Calculated properties

Calculations on a surface O atom (bonded to Zn, and to Si of the adsorbate; accepting an H bond from O; 0.7 Å above the adsorbate-free surface's top heavy atom) beside reacted SiHMe3 (split into C3H9Si (on O) and H (on Zn)) on hydroxylated wurtzite ZnO(0001) with a bridging OH density of 5.6 × 10¹⁴ cm⁻² (adsorbed at a surface density of 0.92 × 10¹⁴ per cm²) with r2SCAN ΔSCF on r2SCAN+rVV10 geometries (remark: its lab check passed, but had no case like this; the slab has an unscreened polarization field; other products may be lower) yield an O 1s XPS shift due to final-state effects, measured from the substrate's own peak of 0.79 eV.
Calculations on an O atom (bonded to 1 Al at 1.79 Å, 1 Ga at 1.80 Å and 1 In at 2.23 Å; 2.4 Å from the defect's centre; 0.4 Å into the amorphous InGaZnO4 from the interface) at an O vacancy (charge +2; 0.2 Å into the amorphous InGaZnO4 from the interface) in a stack of amorphous Al2O3/amorphous InGaZnO4 heterostructure with PBEsol ΔSCF on HSE06 geometries (remark: atoms' shifts narrowly missed their lab check; one small model of the interface; includes a wider rearrangement of the stack) yield a final-state contribution to the O 1s core-level shift relative to the mean line inside defect-free amorphous InGaZnO4 of 0.68 eV.
Calculations on an O atom (bonded to 2 Si at 1.62 to 1.63 Å with an angle of 146°; 4.3 Å from the defect's centre; 3.6 Å into the amorphous SiO2 from the interface) at an O vacancy (charge +2; 6.2 Å into the amorphous SiO2 from the interface) in a stack of monoclinic HfO2(001) on amorphous SiO2 with PBEsol ΔSCF on HSE06 geometries (remark: atoms' shifts narrowly missed their lab check; one small model of the interface; includes a wider rearrangement of the stack; atoms move off their sites; includes this model's interface dipole) yield a final-state binding-energy shift ΔE_final of O 1s w.r.t. the interior average of pristine monoclinic-phase HfO2 of 1.48 eV.